We ran r2SCAN+rVV10 on a C atom (bonded to 3 H and C; one of 10 alike) of intact adsorbed bis(N,N'-diisopropylacetamidinato)magnesium on α-cristobalite SiO2(101) with 4.9 single silanols per nm² (coverage 0.61 per nm²) (remark: at best metastable, as a reacted form is lower) and found that its C-H bond distance is 1.09 Å, its C-C bond distance is 1.52 Å and its height z (z = 0 at the top heavy atom of the adsorbate-free surface) is 3.9 Å.